Simulation summary

Q: What does r2SCAN meta-GGA give for the (001) surface plane of Mn₃Ge₅ in P4̄n2 (terminated by a half-occupied layer of MnGe₂ over Mn)?
A: The isotropic part of the surface stress tensor (positive for tension) is 0.5 N/m.

Q: What does r2SCAN+rVV10 give for the (103) surface plane of SrSn₄Te₅ in Immm (terminated by SnTe over SnTe and SrTe)?
A: The isotropic part of the surface stress tensor (positive for tension) is -0.2 N/m.

Q: What does r2SCAN meta-GGA give for the (0001) surface plane of LiMg₄Os₂H₁₃ in P6₃/mmc (terminated by MgH₃ over Os)?
A: The isotropic part of the surface stress tensor (positive for tension) is 0.7 N/m.

Q: What does r2SCAN meta-GGA give for the (101̄) surface plane of CuNb₃O₈ in P2₁/c (terminated by 4 O over Nb)?
A: The isotropic part of the surface stress tensor (positive for tension) is -0.7 N/m.

Q: What does r2SCAN+rVV10 give for the (103) surface plane of Ba₁₀Bi₄O₃ in I4/mmm (terminated by a half-occupied layer of Ba over BaO)?
A: The isotropic part of the surface stress tensor (positive for tension) is 0.4 N/m.

Q: What does r2SCAN meta-GGA give for the (112̄0) surface plane of La₃Pt₄ in R3̄ (terminated by a half-occupied layer of Pt over La)?
A: The isotropic part of the surface stress tensor (positive for tension) is 0.8 N/m.

Task: estimate the r2SCAN meta-GGA result for the (111) surface of CdRh2O4 in Fd-3m (ending in half a plane of Rh over Cd).
Answer: isotropic part of the surface stress tensor (positive for tension) -0.8 N/m

Task: estimate the r2SCAN meta-GGA result for the (111) surface of SrIr2 in Fd-3m (ending in half a plane of Ir over Sr).
Answer: isotropic part of the surface stress tensor (positive for tension) 1.5 N/m

Q: What does r2SCAN meta-GGA give for the (001) surface plane of zavaritskite (BiOF) in P4/nmm (terminated by F over Bi)?
A: The isotropic part of the surface stress tensor (positive for tension) is 0.3 N/m.

Task: estimate the r2SCAN meta-GGA result for the (001) surface plane of Ni₂Pt in C2/m (terminated by a half-occupied layer of Ni over Pt).
Answer: isotropic part of the surface stress tensor (positive for tension) 1.9 N/m

Q: What does r2SCAN meta-GGA give for the (112) surface plane of MnCu₃ in I4/mmm (terminated by MnCu₃ over MnCu₃)?
A: The isotropic part of the surface stress tensor (positive for tension) is 1.6 N/m.

Task: estimate the r2SCAN meta-GGA result for the (111) surface of Pd2ZrIn in Fm-3m (ending in half a plane of In over Pd).
Answer: isotropic part of the surface stress tensor (positive for tension) 1.7 N/m

Task: estimate the r2SCAN meta-GGA result for the (111) surface of B2 YZn in Pm-3m (ending in half a plane of Zn over Y).
Answer: isotropic part of the surface stress tensor (positive for tension) 1.4 N/m

Task: estimate the r2SCAN meta-GGA result for the (100) surface plane of MgB₄ in Pnma (terminated by MgB over 2 B).
Answer: isotropic part of the surface stress tensor (positive for tension) -2.1 N/m

Task: estimate the r2SCAN meta-GGA result for the (210) surface plane of ReFeP in Pnma (terminated by P over Re).
Answer: isotropic part of the surface stress tensor (positive for tension) 2.9 N/m

Q: What does r2SCAN meta-GGA give for the (001) surface of HoNiSi2 in Cmcm (ending in HoNiSi2 over HoNiSi2)?
A: The isotropic part of the surface stress tensor (positive for tension) is 2.5 N/m.

Task: estimate the r2SCAN meta-GGA result for the (103) surface plane of HoCo₂Si₂ in I4/mmm (terminated by Co over Si).
Answer: isotropic part of the surface stress tensor (positive for tension) -0.1 N/m

Task: estimate the r2SCAN+rVV10 result for the (110) surface plane of CuHg₂GaSe₄ in I4̄2m (terminated by a half-occupied layer of Hg₂Se₂ over CuGaSe₂).
Answer: isotropic part of the surface stress tensor (positive for tension) 0.4 N/m

Task: estimate the r2SCAN meta-GGA result for the (100) surface plane of cubic Pt₃Al (terminated by a half-occupied layer of Pt over PtAl).
Answer: isotropic part of the surface stress tensor (positive for tension) 1.6 N/m

Task: estimate the r2SCAN meta-GGA result for the (100) surface plane of SrBr₂·H₂O in Pnma (terminated by Br over BrH).
Answer: isotropic part of the surface stress tensor (positive for tension) 0.6 N/m

Task: estimate the r2SCAN+rVV10 result for the (10-10) surface of Y6FeSb2 in P-62m (ending in Y over Sb and Y).
Answer: isotropic part of the surface stress tensor (positive for tension) 0.1 N/m

Q: What does r2SCAN meta-GGA give for the (110) surface plane of ZrGa₂ in Cmmm (terminated by a half-occupied layer of Ga over Ga and Zr)?
A: The isotropic part of the surface stress tensor (positive for tension) is 2.8 N/m.

Q: What does r2SCAN meta-GGA give for the (130) surface of BaBiO2Cl in Cmcm (ending in BiO2Cl over Ba)?
A: The isotropic part of the surface stress tensor (positive for tension) is 0.4 N/m.

Q: What does r2SCAN+rVV10 give for the (112̄) surface plane of La₃Y₂ScTe₆ in C2/m (terminated by La₃Y₂ScTe₆ over La₃Y₂ScTe₆)?
A: The isotropic part of the surface stress tensor (positive for tension) is 2.2 N/m.